Calculated properties

## bare Ru(0001) versus amorphous SiO2 with 4.1 OH per nm², initial uptake of RuO4 after the inhibitor butylphosphonic acid (100 Pa; a full layer wherever it stays), precursor at 10 Pa
transition-state theory on optB88-vdW//r2SCAN+rVV10 (no better than guessing on published processes) results
remark: r2SCAN+rVV10 missed its lab check on sticking probabilities; first steps on ideal surfaces, not a film's selectivity; one patch of a glass that a learned potential made; the slab has a lower form; this approach missed its lab check on selectivity; uptake on Ru(0001) may be too low
orders of magnitude by which uptake on Ru(0001) is faster than on SiO2 at 250 °C: 1.2